Compound & Case & Theory & Remark & Result \\
\hline
fragmentation of surface-bound SiCl$_{3}$N(C(CH$_{3}$)(NCH$_{3}$))(CH$_{3}$) into SiCl$_{3}$ and N,N'-dimethylacetamidinate (Me-amd) adsorbates on IrSi(011) with silicon termination (lattice constants b < a < c) & Me-amd: N,N'-dimethylacetamidinate & harmonic transition-state theory on r2SCAN+rVV10//rev-vdW-DF2 & the same calculation in rev-vdW-DF2 missed its lab check on barriers; a lower, chelated state may have been missed; only an estimate, as no saddle converged & log10 of the rate constant of the forward reaction in s⁻¹ at 200 °C 5.1; log10 of the rate constant of the forward reaction in s⁻¹ at 300 °C 6.5; log10 of the rate constant of the forward reaction in s⁻¹ at 400 °C 7.5 \\
surface dissociation step AlH$_{2}$F* + * → AlHF* + H* on Al/Co-terminated CoAl(110) & - & harmonic transition-state theory on rev-vdW-DF2 & this method missed its lab check on barriers & log10 of the rate constant of the forward reaction in s⁻¹ at 200 °C 13.0; log10 of the rate constant of the forward reaction in s⁻¹ at 300 °C 13.1; log10 of the rate constant of the forward reaction in s⁻¹ at 400 °C 13.1; log10 of the reverse rate constant in s⁻¹ at 300 °C, per site at unit coverages 11.5; log10 of the reaction probability per incident gas molecule at 300 °C 0.0 \\
the reaction CNC(CH3)NC* + O* → CNC(CH2)NC* + OH* on Co(0001) & - & harmonic transition-state theory on r2SCAN+rVV10//rev-vdW-DF2 & the same calculation in rev-vdW-DF2 missed its lab check on barriers & log10 of the forward rate coefficient in s⁻¹ per surface site at 200 °C, for unit coverages of the reactants -0.3; log10 of the forward rate coefficient in s⁻¹ per surface site at 300 °C, for unit coverages of the reactants 1.8; log10 of the forward rate coefficient in s⁻¹ per surface site at 400 °C, for unit coverages of the reactants 3.2; log10 of the reverse rate constant in s⁻¹ at 300 °C, per site at unit coverages 8.0 \\
*BH$_{2}$Cl → *BHCl + *H over Mo(111) & - & harmonic transition-state theory on RPBE//rev-vdW-DF2 & the barrier may be far too high, as the path may not begin at the reactant's lowest pose; a reactant or product has no intact minimum; further bonds break past the saddle & log10 of the rate constant of the forward reaction in s⁻¹ at 200 °C 9.5; log10 of the rate constant of the forward reaction in s⁻¹ at 300 °C 10.2; log10 of the rate constant of the forward reaction in s⁻¹ at 400 °C 10.7; log10 of the reaction probability per incident gas molecule at 300 °C 0.0 \\
the reaction CH3C(CH3)CH3* → CH3C(CH2)CH3* + H* on N/Ti-terminated TiN(100) & - & harmonic transition-state theory on rev-vdW-DF2 & this method missed its lab check on barriers; a much lower path may exist & log10 of the rate constant of the forward reaction in s⁻¹ at 200 °C 1.2; log10 of the rate constant of the forward reaction in s⁻¹ at 300 °C 3.5; log10 of the rate constant of the forward reaction in s⁻¹ at 400 °C 5.1; log10 of the reverse rate constant in s⁻¹ at 300 °C, per site at unit coverages 6.7 \\
reaction SiI$_{2}$(a) → SiI(a) + I(a) on δ-Ni$_{2}$Si(100), Ni termination, b < a < c axis convention & - & harmonic transition-state theory on optB88-vdW//rev-vdW-DF2 & the same calculation in rev-vdW-DF2 missed its lab check on barriers; a bond is so stretched that an adsorbate may be little more than its pieces; the saddle has no imaginary mode on a rigid slab & log10 of the rate constant of the forward reaction in s⁻¹ at 200 °C 11.8; log10 of the rate constant of the forward reaction in s⁻¹ at 300 °C 11.9; log10 of the rate constant of the forward reaction in s⁻¹ at 400 °C 11.9; log10 of the reverse rate constant in s⁻¹ at 300 °C, per site at unit coverages 9.2 \\
reaction cyclo[CH2CH2CH2CHCHCH]* → chd* + H* on Al-terminated RuAl(100) & chd: 1,3-cyclohexadiene & harmonic transition-state theory on optB88-vdW//rev-vdW-DF2 & the same calculation in rev-vdW-DF2 missed its lab check on barriers & log10 of the rate constant of the forward reaction in s⁻¹ at 200 °C 0.8; log10 of the rate constant of the forward reaction in s⁻¹ at 300 °C 2.9; log10 of the rate constant of the forward reaction in s⁻¹ at 400 °C 4.4; log10 of the reverse rate constant in s⁻¹ at 300 °C, per site at unit coverages 2.5 \\
SiH$_{3}$(ads) → SiH$_{2}$(ads) + H(ads) on Si-terminated Mo$_{5}$Si$_{3}$(110) & - & harmonic transition-state theory on rev-vdW-DF2 & this method missed its lab check on barriers & log10 of the rate constant of the forward reaction in s⁻¹ at 200 °C 6.9; log10 of the rate constant of the forward reaction in s⁻¹ at 300 °C 7.9; log10 of the rate constant of the forward reaction in s⁻¹ at 400 °C 8.7; log10 of the reverse rate constant in s⁻¹ at 300 °C, per site at unit coverages 7.4 \\
SiClN(CH$_{3}$)$_{2}$* ⟶ N(CH$_{3}$)$_{2}$* + SiCl* dissociation on the mixed Ru/Si-terminated (110) facet of RuSi (CsCl type) & - & harmonic transition-state theory on r2SCAN+rVV10//rev-vdW-DF2 & the same calculation in rev-vdW-DF2 missed its lab check on barriers & log10 of the rate constant of the forward reaction in s⁻¹ at 200 °C 1.8; log10 of the rate constant of the forward reaction in s⁻¹ at 300 °C 3.9; log10 of the rate constant of the forward reaction in s⁻¹ at 400 °C 5.3; log10 of the reverse rate constant in s⁻¹ at 300 °C, per site at unit coverages 11.2 \\
splitting of surface-bound MoO(NH$_{2}$)Cl$_{4}$ into surface-bound MoO(NH$_{2}$)Cl$_{3}$ and one chlorine adatom on the (001) face of beta-Mo$_{2}$N terminated by molybdenum and nitrogen & - & harmonic transition-state theory on RPBE//rev-vdW-DF2 & - & log10 of the rate constant of the forward reaction in s⁻¹ at 200 °C 11.3; log10 of the rate constant of the forward reaction in s⁻¹ at 300 °C 11.6; log10 of the rate constant of the forward reaction in s⁻¹ at 400 °C 11.7; log10 of the reverse rate constant in s⁻¹ at 300 °C, per site at unit coverages -15.5 \\
*CH$_{3}$CH$_{2}$CH$_{3}$ → *CH$_{3}$CH$_{2}$CH$_{2}$ + *H over W(110) & - & harmonic transition-state theory on optB88-vdW//rev-vdW-DF2 & the same calculation in rev-vdW-DF2 missed its lab check on barriers & log10 of the rate constant of the forward reaction in s⁻¹ at 200 °C 5.4; log10 of the rate constant of the forward reaction in s⁻¹ at 300 °C 6.5; log10 of the rate constant of the forward reaction in s⁻¹ at 400 °C 7.4; log10 of the reverse rate constant in s⁻¹ at 300 °C, per site at unit coverages 2.0; log10 of the reaction probability per incident gas molecule at 300 °C -5.0 \\
the reaction SiN(CH3)2* + H* → HN(CH3)2* + Si* on Si-terminated hexagonal MoSi2(10-11) & - & harmonic transition-state theory on rev-vdW-DF2 & this method missed its lab check on barriers; the saddle is only one stage's, and another may be higher; DFT didn't follow the whole path & log10 of the forward rate coefficient in s⁻¹ per surface site at 200 °C, for unit coverages of the reactants -1.9; log10 of the forward rate coefficient in s⁻¹ per surface site at 300 °C, for unit coverages of the reactants 0.8; log10 of the forward rate coefficient in s⁻¹ per surface site at 400 °C, for unit coverages of the reactants 2.6; log10 of the reverse rate constant in s⁻¹ at 300 °C, per site at unit coverages 5.0 \\
ε-TaN(10$\bar{1}$1) surface reaction TaBr$_{2}$(ad) + H(ad) → TaBr(ad) + HBr(ad) (N termination) & - & harmonic transition-state theory on RPBE//rev-vdW-DF2 & only an estimate, as no saddle converged & log10 of the forward rate coefficient in s⁻¹ per surface site at 200 °C, for unit coverages of the reactants -17.3; log10 of the forward rate coefficient in s⁻¹ per surface site at 300 °C, for unit coverages of the reactants -11.8; log10 of the forward rate coefficient in s⁻¹ per surface site at 400 °C, for unit coverages of the reactants -7.9; log10 of the reverse rate constant in s⁻¹ at 300 °C, per site at unit coverages 6.9 \\
the reaction TaH* → Ta* + H* on Si-terminated TaSi2(10-12) & - & harmonic transition-state theory on RPBE//rev-vdW-DF2 & the surface itself rearranges & log10 of the rate constant of the forward reaction in s⁻¹ at 200 °C 9.7; log10 of the rate constant of the forward reaction in s⁻¹ at 300 °C 10.3; log10 of the rate constant of the forward reaction in s⁻¹ at 400 °C 10.7 \\
the reaction Ru(dmpd)2* → Ru(dmpd)* + dmpd* on Ru(10-15) & dmpd: 2,4-dimethylpentadienyl & harmonic transition-state theory on optB88-vdW//rev-vdW-DF2 & the same calculation in rev-vdW-DF2 missed its lab check on barriers; DFT didn't follow the whole path & log10 of the rate constant of the forward reaction in s⁻¹ at 200 °C 11.1; log10 of the rate constant of the forward reaction in s⁻¹ at 300 °C 11.3; log10 of the rate constant of the forward reaction in s⁻¹ at 400 °C 11.4; log10 of the reverse rate constant in s⁻¹ at 300 °C, per site at unit coverages -9.8; log10 of the reaction probability per incident gas molecule at 300 °C 0.0 \\
reaction MoBr$_{4}$* + Si* → MoBr$_{3}$* + SiBr* on Si-terminated Mo$_{3}$Si(110) & - & harmonic transition-state theory on rev-vdW-DF2 & this method missed its lab check on barriers; the saddle has no imaginary mode on a rigid slab; the barrier may be too low, as DFT didn't follow the whole path & log10 of the forward rate coefficient in s⁻¹ per surface site at 200 °C, for unit coverages of the reactants 7.6; log10 of the forward rate coefficient in s⁻¹ per surface site at 300 °C, for unit coverages of the reactants 8.5; log10 of the forward rate coefficient in s⁻¹ per surface site at 400 °C, for unit coverages of the reactants 9.1; log10 of the reverse rate constant in s⁻¹ at 300 °C, per site at unit coverages 5.3 \\
the reaction AlH(CH3)2* → AlH(CH3)* + CH3* on Al-terminated γ-TiAl(110) & - & harmonic transition-state theory on optB88-vdW//rev-vdW-DF2 & the same calculation in rev-vdW-DF2 missed its lab check on barriers; only an estimate, as no saddle converged & log10 of the rate constant of the forward reaction in s⁻¹ at 200 °C 9.6; log10 of the rate constant of the forward reaction in s⁻¹ at 300 °C 10.2; log10 of the rate constant of the forward reaction in s⁻¹ at 400 °C 10.6; log10 of the reverse rate constant in s⁻¹ at 300 °C, per site at unit coverages 9.4; log10 of the reaction probability per incident gas molecule at 300 °C 0.0 \\
NH$_{3}$* + I* → NH$_{2}$* + HI* on Al-terminated Al$_{3}$Ti(110) & - & harmonic transition-state theory on r2SCAN+rVV10//rev-vdW-DF2 & the same calculation in rev-vdW-DF2 missed its lab check on barriers; a lower minimum lies just before the saddle & log10 of the forward rate coefficient in s⁻¹ per surface site at 200 °C, for unit coverages of the reactants -3.2; log10 of the forward rate coefficient in s⁻¹ per surface site at 300 °C, for unit coverages of the reactants -0.6; log10 of the forward rate coefficient in s⁻¹ per surface site at 400 °C, for unit coverages of the reactants 1.2 \\
SiClF$_{2}$(ads) → SiClF(ads) + F(ads) on Si-terminated CoSi$_{2}$(111) & - & harmonic transition-state theory on optB88-vdW//rev-vdW-DF2 & the same calculation in rev-vdW-DF2 missed its lab check on barriers & log10 of the rate constant of the forward reaction in s⁻¹ at 200 °C 6.2; log10 of the rate constant of the forward reaction in s⁻¹ at 300 °C 7.3; log10 of the rate constant of the forward reaction in s⁻¹ at 400 °C 8.1; log10 of the reverse rate constant in s⁻¹ at 300 °C, per site at unit coverages 11.1 \\
dissociation of adsorbed Pt(CH$_{3}$)$_{2}$(CO)$_{2}$ into adsorbed Pt(CH$_{2}$)(CH$_{3}$)(CO)$_{2}$ and an adsorbed H atom on Si-terminated PtSi(011) (axes b < a < c) & - & harmonic transition-state theory on r2SCAN+rVV10//rev-vdW-DF2 & the same calculation in rev-vdW-DF2 missed its lab check on barriers; the barrier may be too low, as DFT didn't follow the whole path; it probably has a faster way to split & log10 of the rate constant of the forward reaction in s⁻¹ at 200 °C 6.5; log10 of the rate constant of the forward reaction in s⁻¹ at 300 °C 7.5; log10 of the rate constant of the forward reaction in s⁻¹ at 400 °C 8.2; log10 of the reverse rate constant in s⁻¹ at 300 °C, per site at unit coverages -2.4; log10 of the reaction probability per incident gas molecule at 300 °C 0.0 \\
*CH$_{2}$ → *CH + *H over Pt(111) & - & harmonic transition-state theory on optB88-vdW//rev-vdW-DF2 & the same calculation in rev-vdW-DF2 missed its lab check on barriers & log10 of the rate constant of the forward reaction in s⁻¹ at 200 °C 11.0; log10 of the rate constant of the forward reaction in s⁻¹ at 300 °C 11.3; log10 of the rate constant of the forward reaction in s⁻¹ at 400 °C 11.6; log10 of the reverse rate constant in s⁻¹ at 300 °C, per site at unit coverages 5.9 \\
the reaction cyclo[CH(SiI)CHCHCHCH]* → cyclo[CH(Si)CHCHCHCH]* + I* on Si-terminated NbSi2(10-12) & - & harmonic transition-state theory on optB88-vdW//rev-vdW-DF2 & the same calculation in rev-vdW-DF2 missed its lab check on barriers & log10 of the rate constant of the forward reaction in s⁻¹ at 200 °C 10.6; log10 of the rate constant of the forward reaction in s⁻¹ at 300 °C 11.3; log10 of the rate constant of the forward reaction in s⁻¹ at 400 °C 11.9; log10 of the reverse rate constant in s⁻¹ at 300 °C, per site at unit coverages 4.9 \\
H$_{2}$* → 2 H* on Al/Ni-terminated NiAl(110) & - & harmonic transition-state theory on r2SCAN+rVV10//rev-vdW-DF2 & the same calculation in rev-vdW-DF2 missed its lab check on barriers; DFT didn't follow the whole path & log10 of the rate constant of the forward reaction in s⁻¹ at 200 °C 10.9; log10 of the rate constant of the forward reaction in s⁻¹ at 300 °C 10.8; log10 of the rate constant of the forward reaction in s⁻¹ at 400 °C 10.7; log10 of the reverse rate constant in s⁻¹ at 300 °C, per site at unit coverages 6.1; log10 of the reaction probability per incident gas molecule at 300 °C -1.0 \\
the reaction Al(N(CH3)2)3Cl* → Al(N(CH3)2)2Cl* + N(CH3)2* on Al/Sc-terminated Al3Sc(111) & - & harmonic transition-state theory on rev-vdW-DF2 & this method missed its lab check on barriers & log10 of the rate constant of the forward reaction in s⁻¹ at 200 °C 7.4; log10 of the rate constant of the forward reaction in s⁻¹ at 300 °C 8.5; log10 of the rate constant of the forward reaction in s⁻¹ at 400 °C 9.3; log10 of the reverse rate constant in s⁻¹ at 300 °C, per site at unit coverages 6.0 \\